DFT results

the gas-phase reaction CoCp2 + Si(NH2)4 → Co(NH2)Cp + Si(NH2)3(cyclo[CHCHCHCHCH]), second reactant: a molecular model of an amino group; surface modeled: silicon nitride by ωB97X-D3(BJ) → R_Co–C (reacting bond in reactant 1) 2.08 Å, MBO of the reacting Co–C bond in reactant 1 2.18, Hirshfeld atomic charge on cobalt in reactant 1 0.12 e, length of the silicon–nitrogen bond that reacts in the second reactant 1.72 Å, Si–N Mayer bond order in the second reactant (reacting bond) 1.18, Hirshfeld charge on Si in the second reactant 0.46 e